Calculated properties

compound, space group, case, method, remark, result
4H-CSi, P6_3mc, "substitutional Zn on the Si site, 4H polytype, charge +1, spin 3/2, on the hexagonal site of Si, about C3v symmetry, nucleus: C with 3 Si at 1.87 Å and 1 Zn at 2.08 Å, with the most spin, mean of 4 alike", r2SCAN on HSE06 geometries, in a test radical the isotropic part was over 25% off the all-electron value, isotropic ¹³C hyperfine coupling constant 18.1 MHz; axial component b of the carbon-13 hyperfine tensor (A∥ = a + 2b) 10.7 MHz
C, Fd-3m, "B on C's site next to a vacancy of C, charge 0, spin 1/2, about Cs symmetry, nucleus: C with 3 C at 1.50 to 1.51 Å, 2.67 Å from the atom with the most spin", PBEsol on HSE06 geometries, may be spin-contaminated, isotropic ¹³C hyperfine coupling constant -8.82 MHz; axial component b of the carbon-13 hyperfine tensor (A∥ = a + 2b) -5.84 MHz; Voronoi spin population of the atom -0.055 electrons